Simulation summary

isolated Sc atom on defective free-standing ML InSe (one V_Se, upper face); RPBE on r2SCAN+rVV10 geometries (remark: not checked against measurements); penetration barrier from above, relative to the landing site 0.81 eV; activation energy for passing through the sheet from below, starting from the landing site 0.85 eV
free-standing monolayer 1T-PtSe2 with one Pt vacancy and one adsorbed Sr atom; RPBE on r2SCAN+rVV10 geometries (remark: not checked against measurements; the atom pulls one of the sheet's from its place; a trap on the path costs more to leave; from below, a trap on the path costs more to leave; leaving the opening costs more); penetration barrier from above, relative to the landing site 0.92 eV; activation energy for passing through the sheet from below, starting from the landing site 0.64 eV